Calculated properties

Ir2CuZn (space group P4mm), +0.75% uniaxial strain along [100] by PBEsol -> volume 13.3 Å³/atom
BeHg3Te4 (space group P3m1) by MGGAC -> calculated smallest direct gap 0.944 eV
B2AsP (space group Pmc2_1) by r2SCAN -> volume 12.6 Å³/atom
Ag2InAlSe4 (space group I-4) by r2SCAN (remark: without LO-TO splitting) -> highest zone-center phonon 346 cm-1